Calculated properties

When AlInN2 in R-3m (at 5 GPa) is calculated with r²SCAN, the change in cell volume is -2.103 %.

When Fe3VZr2 in R-3m (at 8 GPa) is calculated with r²SCAN (remark: doubtful), the change in cell volume is -5.768 %.

We ran r²SCAN on Zn2MgF6 in P-31m (at 4 GPa) and found that its change in cell volume is -3.487 %.

We ran r²SCAN on InScY2N4 in I4/mmm (at 3 GPa) and found that its change in cell volume is -1.619 %.

We ran GGA-PBEsol on alpha-beryllium sulphate (at 3 GPa) and found that its change in cell volume is -8.355 %.

When SnCa3Se4 in P4/mmm (at 2 GPa) is calculated with HSE06, the change in cell volume is -3.554 %.

When Cu3Rh2 in I4/mmm (at 8 GPa) is calculated with r²SCAN, the change in cell volume is -3.709 %.

We ran r²SCAN on MgSnTe2 in R-3m (at 1.5 GPa) and found that its change in cell volume is -2.972 %.

When Pb3S2Se in I4/mmm (at 1 GPa) is calculated with HSE06, the change in cell volume is -1.756 %.

When silicon phosphide in R3m (at 2 GPa) is calculated with r²SCAN+D3(BJ), the change in cell volume is -5.006 %.

When Sn2Ni2ScLa in P-3m1 (at 2 GPa) is calculated with r²SCAN, the change in cell volume is -2.101 %.

When Sr4SbPBr2 in I-4m2 (at 1 GPa) is calculated with r²SCAN, the change in cell volume is -3.344 %.